Simulation summary

According to HSE06, Be5SiC2N2 [Pmmn] has a calculated smallest valence-to-conduction band separation at the same k-point of 1.98 eV.
According to r²SCANh, BaZrSe3 [Pnma] has a calculated smallest valence-to-conduction band separation at the same k-point of 1.13 eV, a calculated energy gap including spin-orbit interaction of 1.07 eV, a mass density of 5.55 g/cm³ and a signed distance to the hull of all other phases (positive above) of -27 meV per atom.
According to HSE06, Ir2WO6 [P42/mnm] has a calculated smallest valence-to-conduction band separation at the same k-point of 0.74 eV, a calculated energy gap including spin-orbit interaction of 0.53 eV, a mass density of 11.29 g/cm³ and a signed distance to the hull of all other phases (positive above) of 88 meV per atom.
At the r²SCAN level, Ba2Y2S5 [I4/mmm] shows a calculated smallest valence-to-conduction band separation at the same k-point of 0.50 eV.
According to r²SCAN, Zn2MoO5 [P-1] has a calculated smallest valence-to-conduction band separation at the same k-point of 2.79 eV.
According to HSE06, MgSi2B12 [Cmc2_1] has a calculated smallest valence-to-conduction band separation at the same k-point of 2.86 eV.
At the r²SCAN+rVV10 level, Sc2SnSiSe6 [C2/c] shows a calculated smallest valence-to-conduction band separation at the same k-point of 1.16 eV.
According to r²SCAN+U+rVV10, CoThCl6 [P2/c] has a calculated smallest valence-to-conduction band separation at the same k-point of 3.01 eV.